Computed values

a shorted capacitor of polar (Pca21) Hf0.5Zr0.5O2 (001) between Cu(111) electrodes, 8 cation planes thick, ordered alloy, fcc Cu strained to fit the film, abrupt single-domain model, polarization counted from cubic fluorite, planes counted from the interface that the polarization points away from
functional: r2SCAN+rVV10
remark: not checked against measurements
out-of-plane polar cation-anion offset in cation plane 2: 0.31 Å
out-of-plane polar cation-anion offset in cation plane 3: 0.32 Å
out-of-plane polar cation-anion offset in cation plane 4: 0.33 Å
out-of-plane polar cation-anion offset in cation plane 5: 0.33 Å
out-of-plane polar cation-anion offset in cation plane 6: 0.34 Å
out-of-plane polar cation-anion offset in cation plane 7: 0.37 Å

shorted ferroelectric capacitor of (001)-oriented ZrO2 (space group Pca2_1) with SrO-terminated SrVO3(001) electrodes, 8 cation planes thick, cubic perovskite SrVO3 strained to fit the film, abrupt single-domain model, polarization counted from cubic fluorite, planes counted from the interface that the polarization points away from
functional: r2SCAN+rVV10
remark: not checked against measurements; the electrode is strained by up to 6.3%
out-of-plane polar cation-anion offset in cation plane 2: 0.33 Å
out-of-plane polar cation-anion offset in cation plane 3: 0.33 Å
out-of-plane polar cation-anion offset in cation plane 4: 0.33 Å
out-of-plane polar cation-anion offset in cation plane 5: 0.33 Å
out-of-plane polar cation-anion offset in cation plane 6: 0.34 Å
out-of-plane polar cation-anion offset in cation plane 7: 0.37 Å

Pca2_1 Hf0.5Zr0.5O2(001) ferroelectric capacitor with RhAl(110) top and bottom electrodes in short circuit, 8 cation planes thick, ordered alloy, CsCl-type RhAl strained to fit the film, abrupt single-domain model, polarization counted from cubic fluorite, polarized from bottom to top, with one O vacancy in the outermost layer at the bottom interface, one per 79 Å², neutral cell, planes counted from the interface that the polarization points away from
functional: r2SCAN+rVV10
remark: not checked against measurements
out-of-plane polar cation-anion offset in cation plane 2: 0.31 Å
out-of-plane polar cation-anion offset in cation plane 3: 0.32 Å
out-of-plane polar cation-anion offset in cation plane 4: 0.33 Å
out-of-plane polar cation-anion offset in cation plane 5: 0.33 Å
out-of-plane polar cation-anion offset in cation plane 6: 0.34 Å
out-of-plane polar cation-anion offset in cation plane 7: 0.35 Å

a shorted capacitor of polar (Pca21) Hf0.5Zr0.5O2 (001) between NiO2-ended LaNiO3(001) electrodes, 8 cation planes thick, ordered alloy, cubic perovskite LaNiO3 strained to fit the film, abrupt single-domain model, polarization counted from cubic fluorite, planes counted from the interface that the polarization points away from
functional: r2SCAN+rVV10
remark: not checked against measurements; the electrode is strained by up to 6.2%; an electrode reconstructed
out-of-plane polar cation-anion offset in cation plane 2: 0.23 Å
out-of-plane polar cation-anion offset in cation plane 3: 0.27 Å
out-of-plane polar cation-anion offset in cation plane 4: 0.28 Å
out-of-plane polar cation-anion offset in cation plane 5: 0.28 Å
out-of-plane polar cation-anion offset in cation plane 6: 0.29 Å
out-of-plane polar cation-anion offset in cation plane 7: 0.31 Å

zero-bias MIM junction of FE Hf0.5Zr0.5O2(001) (Pca2_1) with W(110) on both sides, 8 cation planes thick, ordered alloy, bcc W strained to fit the film, abrupt single-domain model, polarization counted from cubic fluorite, with 1/2 O removed for each outermost cation at its top interface, polarized toward the top interface, planes counted from the interface that the polarization points away from
functional: r2SCAN+rVV10
remark: not checked against measurements
out-of-plane polar cation-anion offset in cation plane 2: 0.26 Å
out-of-plane polar cation-anion offset in cation plane 3: 0.27 Å
out-of-plane polar cation-anion offset in cation plane 4: 0.27 Å
out-of-plane polar cation-anion offset in cation plane 5: 0.28 Å
out-of-plane polar cation-anion offset in cation plane 6: 0.28 Å
out-of-plane polar cation-anion offset in cation plane 7: 0.28 Å

zero-bias MIM junction of FE Hf0.5Zr0.5O2(001) (Pca2_1) with Mo(110) on both sides, 8 cation planes thick, ordered alloy, bcc Mo strained to fit the film, abrupt single-domain model, polarization counted from cubic fluorite, polarized from bottom to top, with one O vacancy between cation planes 7 and 8 from the bottom, on a site that is fourfold in the bulk, one per 79 Å², neutral cell, planes counted from the interface that the polarization points away from
functional: r2SCAN+rVV10
remark: not checked against measurements
out-of-plane polar cation-anion offset in cation plane 2: 0.27 Å
out-of-plane polar cation-anion offset in cation plane 3: 0.29 Å
out-of-plane polar cation-anion offset in cation plane 4: 0.29 Å
out-of-plane polar cation-anion offset in cation plane 5: 0.29 Å
out-of-plane polar cation-anion offset in cation plane 6: 0.29 Å
out-of-plane polar cation-anion offset in cation plane 7: 0.28 Å

shorted metal-ferroelectric-metal structure of Pca2_1 Hf0.5Zr0.5O2(001) with O-terminated RuO2(100) as top and bottom electrodes, 4 cation planes thick, ordered alloy, rutile RuO2 strained to fit the film, abrupt single-domain model, polarization counted from cubic fluorite, polarity named as it started, planes counted from the interface that the polarization points away from
functional: r2SCAN+rVV10
remark: not checked against measurements; the film distorted out of its phase
out-of-plane polar cation-anion offset in cation plane 2: -0.04 Å
out-of-plane polar cation-anion offset in cation plane 3: 0.10 Å

shorted metal-ferroelectric-metal structure of Pca2_1 ZrO2(001) with Mo-terminated MoN(0001) as top and bottom electrodes, 8 cation layers thick, NiAs-type MoN strained to match the film, single domain with abrupt interfaces, polarization relative to cubic fluorite, layers numbered along the polarization direction
functional: r2SCAN+rVV10
remark: not checked against measurements; the electrode is strained by up to 7.6%
out-of-plane polar cation-anion offset in cation plane 2: 0.32 Å
out-of-plane polar cation-anion offset in cation plane 3: 0.33 Å
out-of-plane polar cation-anion offset in cation plane 4: 0.33 Å
out-of-plane polar cation-anion offset in cation plane 5: 0.34 Å
out-of-plane polar cation-anion offset in cation plane 6: 0.34 Å
out-of-plane polar cation-anion offset in cation plane 7: 0.34 Å

shorted metal-ferroelectric-metal structure of Pca2_1 Hf0.5Zr0.5O2(001) with Ti-terminated TiN(111) as top and bottom electrodes, 10 cation planes thick, ordered alloy, rock-salt TiN strained to fit the film, abrupt single-domain model, polarization counted from cubic fluorite, planes counted from the interface that the polarization points away from
functional: r2SCAN+rVV10
remark: not checked against measurements; the film became distorted at an interface
out-of-plane polar cation-anion offset in cation plane 2: 0.26 Å
out-of-plane polar cation-anion offset in cation plane 3: 0.27 Å
out-of-plane polar cation-anion offset in cation plane 4: 0.27 Å
out-of-plane polar cation-anion offset in cation plane 5: 0.27 Å
out-of-plane polar cation-anion offset in cation plane 6: 0.27 Å
out-of-plane polar cation-anion offset in cation plane 7: 0.27 Å

zero-bias MIM junction of FE ZrO2(001) (Pca2_1) with Ir(111) on both sides, 8 cation planes thick, fcc Ir strained to fit the film, abrupt single-domain model, polarization counted from cubic fluorite, planes counted from the interface that the polarization points away from
functional: r2SCAN+rVV10
remark: not checked against measurements; the electrode is strained by up to 6.2%
out-of-plane polar cation-anion offset in cation plane 2: 0.26 Å
out-of-plane polar cation-anion offset in cation plane 3: 0.28 Å
out-of-plane polar cation-anion offset in cation plane 4: 0.28 Å
out-of-plane polar cation-anion offset in cation plane 5: 0.29 Å
out-of-plane polar cation-anion offset in cation plane 6: 0.30 Å
out-of-plane polar cation-anion offset in cation plane 7: 0.31 Å

shorted metal-ferroelectric-metal structure of Pca2_1 ZrO2(001) with N-terminated WN(0001) as top and bottom electrodes, 8 cation layers thick, NiAs-type WN strained to match the film, single domain with abrupt interfaces, polarization relative to cubic fluorite, layers numbered along the polarization direction
functional: r2SCAN+rVV10
remark: not checked against measurements; the electrode is strained by up to 6.8%; an electrode reconstructed
out-of-plane polar cation-anion offset in cation plane 2: 0.40 Å
out-of-plane polar cation-anion offset in cation plane 3: 0.40 Å
out-of-plane polar cation-anion offset in cation plane 4: 0.40 Å
out-of-plane polar cation-anion offset in cation plane 5: 0.40 Å
out-of-plane polar cation-anion offset in cation plane 6: 0.42 Å
out-of-plane polar cation-anion offset in cation plane 7: 0.42 Å